[HSE12s] TaPt (space group P4/mmm): calculated bandgap energy = 0.0 eV [observed: TaPt (phase not stated): band gap = 0 eV (a metal, no gap)]